[PBEsol] hydroxylated monoclinic HfO2(-111) slab carrying 2.3 bridging and 2.3 terminal OH groups per square nanometer, band of the skeletal bend at Si bonded to C, two Cl and two O (one mode per cell) at the reacting site after the step O-H* + Si(nPr)Cl3 → O-Si(nPr)Cl2* + HCl, 1.3 nm² surface cell (remark: not checked against measurements; the product may have lower forms): infrared intensity (per cell, field normal to the surface) = 0.0 km/mol
[PBEsol] α-cristobalite SiO2(101) with a single-silanol density of 4.9 nm⁻², band of the antisymmetric C-H stretch of CH3 bonded to Si (6 modes per cell) at the reacting site after the step O-H* + SiMe3(NMe2) → O-SiMe3* + HNMe2, 1.6 nm² surface cell (remark: not checked against measurements; the product may have lower forms; rough, from few k-points): infrared intensity (per cell, summed over both in-plane directions) = 15 km/mol